DFT results

harmonic transition-state theory on RPBE//rev-vdW-DF2 predicts that SiH3Cl* dissociation into SiH3* and Cl* on the Si-terminated (112) surface of tetragonal MoSi2 with 16.9 preadsorbed F atoms per nm² (simulation cell of 1.24 nm² in the surface plane) (remark: the surface itself rearranges; the layer rearranges into a higher form than its reference, and a lower one may exist; the layer has a lower arrangement that the search missed; may include a further rebuilding of the surface) has a log₁₀(k_−1/s⁻¹), reverse step, per site with θ = 1 for each reacting adsorbate, T = 300 °C of -0.3.

harmonic transition-state theory on r²SCAN+rVV10//rev-vdW-DF2 predicts that the dissociation of adsorbed HCOOH into HCOO* and H* on Ru(10-15) carrying 0.6 p-cymene per nm² (1.69 nm² cell, cymene: p-cymene) (remark: the same calculation in rev-vdW-DF2 missed its lab check on clean surfaces' barriers; the search may have missed a lower arrangement of the layer) has a log₁₀(k_−1/s⁻¹), reverse step, per site with θ = 1 for each reacting adsorbate, T = 300 °C of -2.6.

harmonic transition-state theory on optB88-vdW//rev-vdW-DF2 predicts that the reaction W(C6H6)2* + O* → W(C6H6)* + cyclo[CH(O)CHCHCHCHCH]* on W(110) (remark: the same calculation in rev-vdW-DF2 missed its lab check on barriers; an adsorbate's ring lies on the surface, and has nearly left its metal; only an estimate, as no saddle converged) has a log₁₀(k_−1/s⁻¹), reverse step, per site with θ = 1 for each reacting adsorbate, T = 300 °C of -18.1.

harmonic transition-state theory on RPBE//rev-vdW-DF2 predicts that the elementary step CH3CH2OH* → CH3CHOH* + H* on EtCp-covered Rh(111) (1.9 EtCp nm⁻²) (simulation cell of 1.57 nm² in the surface plane) has a log₁₀(k_−1/s⁻¹), reverse step, per site with θ = 1 for each reacting adsorbate, T = 300 °C of 7.8.

harmonic transition-state theory on rev-vdW-DF2 predicts that the surface step Si3H8* + Cl* → SiH3SiH2SiH2* + HCl* on the Si-terminated NbSi2(10-12) surface carrying 9.1 preadsorbed Cl per nm² (simulation cell of 1.53 nm² in the surface plane) (remark: this method missed its lab check on clean surfaces' barriers; the surface itself rearranges; the layer rearranges into a lower form than its reference; the layer rearranges into a higher form than its reference, and a lower one may exist; the layer has a lower arrangement that the search missed; the barrier may be too high, as the path starts above the reactants' lowest state; the search may have missed a lower arrangement of the layer; may include a further rebuilding of the surface) has a log₁₀(k_−1/s⁻¹), reverse step, per site with θ = 1 for each reacting adsorbate, T = 300 °C of -6.0.

harmonic transition-state theory on optB88-vdW//rev-vdW-DF2 predicts that the reaction Ru(C6H6)* → Ru(cyclo[CCHCHCHCHCH])* + H* on Al/Ru-terminated RuAl(110) (remark: the same calculation in rev-vdW-DF2 missed its lab check on barriers; an adsorbate's ring lies on the surface, and has nearly left its metal) has a log₁₀(k_−1/s⁻¹), reverse step, per site with θ = 1 for each reacting adsorbate, T = 300 °C of 3.6.

harmonic transition-state theory on optB88-vdW//rev-vdW-DF2 predicts that SiH2Cl2(ads) → SiHCl2(ads) + H(ads) on NiSi2(111) (Si termination, Cl precoverage 8.7 nm⁻²) (simulation cell of 1.15 nm² in the surface plane) (remark: the same calculation in rev-vdW-DF2 missed its lab check on clean surfaces' barriers; the surface itself rearranges; an adsorbed state may be short-lived) has a log₁₀(k_−1/s⁻¹), reverse step, per site with θ = 1 for each reacting adsorbate, T = 300 °C of 4.6.

harmonic transition-state theory on RPBE//rev-vdW-DF2 predicts that the reaction HBr* → Br* + H* on Si/Ti-terminated C54-TiSi2(131) (axes a < b < c) (remark: probably too high; no saddle, as the path falls straight to the products) has a log₁₀(k_−1/s⁻¹), reverse step, per site with θ = 1 for each reacting adsorbate, T = 300 °C of 0.0 and a log10 γ at 300 °C, γ = reaction probability per gas-surface collision of -0.1.

harmonic transition-state theory on optB88-vdW//rev-vdW-DF2 predicts that the splitting of surface-bound SiH2I2 into surface-bound SiHI2 and H on the Ni/Si-terminated (111) face of NiSi already carrying 8.6 CO adsorbates per square nanometer (simulation cell of 1.16 nm² in the surface plane) (remark: the same calculation in rev-vdW-DF2 missed its lab check on clean surfaces' barriers; the surface itself rearranges; the layer rearranges into a higher form than its reference, and a lower one may exist; the barrier may be too low, as DFT didn't follow the whole path) has a log₁₀(k_−1/s⁻¹), reverse step, per site with θ = 1 for each reacting adsorbate, T = 300 °C of -0.9 and a log10 of the reactive sticking probability at 300 °C, assuming no blocking by the layer of -16.8.

harmonic transition-state theory on RPBE//rev-vdW-DF2 gives the reaction NH* → H* + N* on Si/Ti-terminated Ti5Si3(0001) (remark: the program warned about an electronic state; an adsorbed atom has sunk below the surface) a log₁₀(k_−1/s⁻¹), reverse step, per site with θ = 1 for each reacting adsorbate, T = 300 °C of -16.5.

harmonic transition-state theory on rev-vdW-DF2 gives the reaction Ir(EtCp)(chd)* + O* → Ir(chd)* + cyclo[C(CH2CH3)(O)CHCHCHCH]* on Ir(211) (chd: 1,3-cyclohexadiene) (remark: this method missed its lab check on barriers; a much lower path may exist; only an estimate, as no saddle converged) a log₁₀(k_−1/s⁻¹), reverse step, per site with θ = 1 for each reacting adsorbate, T = 300 °C of -24.2.

harmonic transition-state theory on r²SCAN+rVV10//rev-vdW-DF2 gives Al(CH3CH(CH2)CH3)(Cp)* decomposition to Al(Cp)* and CH3CH(CH2)CH3* on IrAl(110) (Al/Ir-terminated) (remark: the same calculation in rev-vdW-DF2 missed its lab check on barriers; the barrier may be far too high, as the top wasn't joined to the reactant; no saddle, as the path falls straight to the products) a log₁₀(k_−1/s⁻¹), reverse step, per site with θ = 1 for each reacting adsorbate, T = 300 °C of 3.6.